We ran DFT (r2SCAN) on Cu2Mg(PO4)2 (P1) (at 300 K) and found that its lattice thermal conductivity (kL) is 5.9 W/m-K, its phonon thermal conductivity of the isotopically pure crystal is 6.0 W/m-K, its lattice thermal conductivity at a crystallite size of 100 nm is 3.9 W/m-K, its phonon thermal diffusivity is 2.4 mm²/s, its volumetric heat capacity at constant volume is 2.52 MJ/(m³ K) and its heat-capacity-weighted anharmonic linewidth (% of frequency) is 1.8.

We ran DFT (r2SCAN) on Ba 3d in BaTeF6 (No. 43) (reference: barium, in space group 229) and found that its binding energy with respect to the top of the valence band is 777.38 eV, its XPS chemical shift is -3.12 eV, its initial-state component of the XPS chemical shift is -5.96 eV and its final-state screening contribution to the chemical shift is 2.84 eV.